Task: estimate the LAK on r2SCAN geometries result for a Zn atom (bonded to 4 O; to 5 O without the defect; 2.18 Å from the defect) at an O vacancy (charge 0; the missing O was bonded to 1 In, 1 Ga and 2 Zn; nearest metals In at 1.9 Å, Zn at 2.0 Å, Zn at 2.2 Å, Ga at 2.3 Å and Zn at 3.6 Å) in amorphous InGaZnO<sub>4</sub> with a low mass density of 5.53 g cm⁻³ (remark: such values missed their lab check; a learned potential made the glass; the sign means little, as η is near 1).
Answer: ⁶⁷Zn quadrupolar coupling constant C_Q -14.7 MHz